DFT results

We ran DFT-r2SCAN on Dy12Pb3SnB4 [Im-3m] (remark: 4f levels left out) and found that its calculated band gap Eg is 0.00 eV. When InGaSe3 [Cm] (wavelength: 980, thickness: 1500, diameter: 20, bias: 2, gap: HSE06, bands: hse06, shift: -0.5) is calculated with a photodiode's simulation (drift-diffusion from r2SCAN+rVV10 and HSE06, with an input set by hand) (remark: with an input set by hand), the photodetector bandwidth is 2.24 GHz, the QE at 980 nm is 82 %, the bandwidth-efficiency product (BEP) is 1.85 GHz and the saturation photocurrent density is 344.4 A/cm². We ran DFT-r2SCAN on Hf2TiO6 [Pbcn] and found that its density is 8.10 g cm⁻³ and its energy above the convex hull of competing phases is 23 meV atom⁻¹. We ran Boltzmann equation in r2SCAN+U on CsNiO2 [C2/m] (temperature: 300) (remark: without scattering by spins) and found that its isotropically averaged lattice contribution to the thermal conductivity at room temperature (DFT+U, r2SCAN functional) is 4.51 W/(m·K), its smallest principal value of the lattice thermal conductivity tensor at room temperature from the Boltzmann transport equation with r²SCAN+U is 0.89 W/(m·K) and its lattice thermal conductivity anisotropy κ_max/κ_min at room temperature (r2SCAN+U, BTE) is 13.04. We ran DFT-r2SCAN on Ru4ZnSi3 [P-4m2] and found that its net magnetic moment μ is 0.00 μ_B/atom. When a (110)-oriented FeCo3Be4 surface [Im-3m] is calculated with DFT-r2SCAN, the E_surf is 2.49 J m⁻². When Cs6K4Pd3Pt2C10 [Cm] (temperature: 300) is calculated with DFT-r2SCAN, the isotopically pure average lattice thermal conductivity at room temperature (r2SCAN, BTE) is 1.95 W/(m·K), the four-phonon scattering rate of heat-carrying phonons normalized to their total rate at room temperature (Boltzmann equation, r2SCAN functional) is 21.7 % and the phonon mean-free-path at a normalised accumulated thermal conductivity of 0.5 at room temperature (Peierls–Boltzmann equation, r²SCAN) is 8.6 nm. We ran DFT-r2SCAN on ZnCoAlO4 [Imma] and found that its r2SCAN electronic dielectric constant is 4.70.